Ba2AgIn2O6 in C2/m by r²SCAN → mean In-site bond distance (CN = 3) 2.057 Å
Ca2LaYIn4Si4 in C2/m by r²SCAN → mean In-site bond distance (CN = 3) 2.619 Å
Sr3Al2In4 in C2/m by GGA-PBEsol → mean In-site bond distance (CN = 3) 2.853 Å